Simulation summary

amorphous In-Ga oxide (In:Ga = 1:1), O atom (bonded to 1 In and 2 Ga; 2.80 Å from the defect) at an O vacancy with one H 4.3 Å away (charge -1; as H on metal; the missing O was bonded to 1 In and 2 Ga; the metals nearest to the vacant site are Ga at 1.6 Å, Ga at 1.7 Å, In at 1.8 Å, Ga at 2.7 Å and Ga at 4.2 Å) / DFT (r2SCAN) (remark: such values missed their lab check; a learned potential made the glass; metals trap two of the electrons, and in HSE06 such forms are almost never as stable as charge +1) / quadrupole coupling C_Q of ¹⁷O 4.97 MHz / field-gradient asymmetry η 0.78
BiSbTe$_{3}$ (P2/m), $\mathrm{Cl_{Te}}$ defect, site 1e of an ordered alloy, neighbours 2×Sb and 4×Bi, ⟨d⟩ = 3.23 Å / DD-RSH-CAM (remark: a further charge may be stable; this method missed its lab check) / highest stable charge 1 e / lowest stable charge 0.00 e
aqueous cleavage of the Si-C bond of SiH-CH2 at a corner of the cage Si4(CH2)6, whose other corners bear H (a cluster model of SiC) by acid hydrolysis with H3O⁺, 3 more waters included explicitly, 1 mol dm⁻³ etchant, proceeds dissociatively / ωB97M-V/SMD//B3LYP-D4 (remark: this method missed its lab check; probably too high, as the hydronium must stay beside the bond) / Gibbs energy barrier at 25 °C (largest rise from the reactants or any minimum reached first) 169.0 kJ/mol / log10 of the Eyring rate per bond in s⁻¹ (25 °C, 1 mol/L of etchant) -16.8 / log10 of the second-order Eyring rate constant per bond in L mol⁻¹ s⁻¹ (25 °C, dilute limit) -16.8
the gas-phase oxidative addition Ir(Me-amd)(CO)2 + H2O → IrH(Me-amd)(OH)(CO)2, Me-amd: N,N'-dimethylacetamidinate / ωB97M-V//ωB97X-D3(BJ) / Eckart tunneling factor at the highest transition state (100 °C) 4.5 / Eckart tunneling factor at the highest transition state (200 °C) 2.3 / Eckart tunneling factor at the highest transition state (300 °C) 1.7 / Eckart tunneling factor at the highest transition state (400 °C) 1.5